{"formula": "clean amorphous Al2O3 surface", "case": "one impact of a neutral 25 eV H atom, normal incidence, impact line 0.79 Å from an O atom 0.6 Å below the top and 0.88 Å from an Al atom 1.2 Å below the top, slab at 0 K, at peak force on the projectile", "xc": "RPBE on r²SCAN geometries", "remark": "not checked against measurements; one trajectory, not a mean; a learned potential made the glass", "potential energy (relative to the slab at rest and the projectile far away) [eV]": 11.36}
{"formula": "diamond cubic silicon", "case": "substitutional bismuth next to substitutional tellurium, global-minimum configuration found for each charge state", "xc": "DD-r²SCAN", "remark": "the pair may not be bound", "transition level above valence band (+3/+1) [eV]": 0.07, "pressure coefficient of the transition level's height above the valence band (+3/+1) [meV/GPa]": -7, "pressure coefficient of the transition level's depth below the conduction band (+3/+1) [meV/GPa]": -10}
{"formula": "surface reaction Ir(CH2CHCH2)(ads) + H(ads) → Ir(ads) + CH3CHCH2(ads) on Ir(100)", "xc": "optB88-vdW//rev-vdW-DF2", "remark": "the same calculation in rev-vdW-DF2 missed its lab check; the saddle is only one stage's, and another may be higher; DFT didn't follow the whole path; an earlier saddle may be higher", "activation barrier from the separately adsorbed reactants [eV]": 1.16}
{"formula": "monoclinic ZrO2", "sg": "P21/c", "case": "Rh on Zr's site, charge +2, spin 3/2, about C1 symmetry, nucleus: Rh with 6 O at 1.83 to 2.13 Å, part of the defect and with the most spin", "xc": "HSE06", "remark": "a lower, rearranged state exists", "net spin on the atom (in its Voronoi cell) [electrons]": 1.139, "net s spin on the atom (in its PAW sphere) [electrons]": 0.003, "net p spin on the atom (in its PAW sphere) [electrons]": -0.001, "net d spin on the atom (in its PAW sphere) [electrons]": 1.129, "net f spin on the atom (in its PAW sphere) [electrons]": 0.001}
{"formula": "Sr,Ta co-doped antipolar orthorhombic Pbca ZrO2 with 3.12% Sr and 6.25% Ta on the cation sites", "case": "stress-free, Zr29Ta2SrO64 SQS supercell, one configuration", "xc": "r²SCAN+rVV10", "effective coordination number of Ta": 6.7, "mean bond length of Ta [Å]": 2.050, "effective coordination number of Zr": 6.8, "mean bond length of Zr [Å]": 2.149, "effective coordination number of Sr": 6.9, "mean bond length of Sr [Å]": 2.392}
{"formula": "amorphous oxide with a metal composition of In:Ga:Zn = 1:2:1", "case": "O atom (bonded to 2 Ga and 2 Zn; 3.94 Å from the defect) at interstitial H (charge -1; as H on metal; nearest metals Ga at 1.6 Å, Zn at 2.1 Å, In at 2.8 Å, Zn at 3.0 Å and Zn at 3.2 Å)", "xc": "r2SCAN", "remark": "not checked against measurements; a learned potential made the glass; usually not the lowest form at this charge; without the cell's charged background, about 0.2 eV higher per unit of positive charge; with the core hole its sign may differ", "initial-state O 1s binding-energy shift (relative to its element's mean in the defect-free film) [eV]": 0.13, "initial-state O 1s binding-energy shift (relative to the same atom without the defect) [eV]": -0.20}
{"formula": "bromine-doped 2H-MoTe2 (P63/mmc) at a doping level of 5.4×10²⁰ atoms/cm³ (2.08% Te-site substitution)", "case": "bulk layered host, neutral dopants in periodic supercell geometry, lattice held at undoped r2SCAN+rVV10 values, site sym. m, w/o SOC", "xc": "r²SCAN on r²SCAN+rVV10 geometries", "remark": "not checked against measurements; another form is close in energy, and other methods may prefer it", "shift on doping of the lowest level into which the conduction band edge splits (majority spin) [eV]": -0.045, "spectral weight of the lowest level into which the conduction band edge splits (majority spin) [%]": 80, "shift on doping of the second-lowest level into which the conduction band edge splits (majority spin) [eV]": 0.019, "spectral weight of the second-lowest level into which the conduction band edge splits (majority spin) [%]": 9}
{"formula": "CH3CH2I(ads) → C2H5(ads) + I(ads) on Me-amd-precovered (2.5 nm⁻²) Rh(111)", "case": "1.57 nm² cell, Me-amd: N,N'-dimethylacetamidinate", "xc": "rev-vdW-DF2", "C-I distance in the transition state (breaking bond) [Å]": 2.80, "magnitude of the transition state's imaginary frequency (rigid slab) [cm-1]": 275, "net Bader charge on the adsorbate in the transition state [e]": -0.04, "zero-point correction to the forward barrier [eV]": -0.06}
{"formula": "rutile (titania)", "case": "rhodium incorporated on the titanium sublattice, charge 0, spin 1/2, about C2h symmetry, nucleus: O with 3 Ti at 1.94 to 1.98 Å, 4.08 Å from the atom with the most spin, mean of 4 alike, the higher in isotropic coupling's size of 2 such", "xc": "r²SCAN on HSE06 geometries", "quadrupole coupling eQVzz/h of ¹⁷O [MHz]": 1.35, "net spin on the atom (in its Voronoi cell) [electrons]": 0.005}
{"formula": "the reaction CO2* → CO* + O* on Si-terminated tetragonal MoSi2(112) precovered with 7.3 O per nm²", "case": "1.24 nm² cell", "xc": "r²SCAN+rVV10//rev-vdW-DF2", "remark": "the same calculation in rev-vdW-DF2 missed its lab check on clean surfaces' barriers; the layer has a lower arrangement that the search missed; the surface itself rearranges; counts from the reactant's rearranged layer; the top may be too high, as its layer is in a higher form than the reactant's; may include a further rebuilding of the surface; any barrier to entering the layer is left out; only an estimate, as no saddle converged", "energy of the transition state relative to the gas-phase reactant [eV]": 0.06}
{"formula": "aqueous reaction H3PO4 + [Si(O)(OSiH3)3]⁻ → [Si(O)(OSiH3)2(OP(O)(OH)2)]⁻ + SiH3(OH)", "case": "non-ionized species at 1 mol·L⁻¹ in pure water, solvent not modeled explicitly", "xc": "PBE0-D3(BJ)/SMD//B3LYP-D4", "remark": "checked against only a few measurements", "Gibbs energy of reaction at 25 °C [kJ/mol]": -65.7}
{"formula": "gas-phase formation of NiHCl and GeH3Cl from NiCl2 and GeH4 via ligand exchange", "xc": "transition-state theory with Eckart tunneling on ωB97M-V//ωB97X-D3(BJ)", "remark": "not checked against measurements", "log10 of the rate constant in cm³ molecule⁻¹ s⁻¹ (100 °C, high-pressure limit)": -21.6, "log10 of the rate constant in cm³ molecule⁻¹ s⁻¹ (200 °C, high-pressure limit)": -19.5, "log10 of the rate constant in cm³ molecule⁻¹ s⁻¹ (300 °C, high-pressure limit)": -18.1, "log10 of the rate constant in cm³ molecule⁻¹ s⁻¹ (400 °C, high-pressure limit)": -17.1}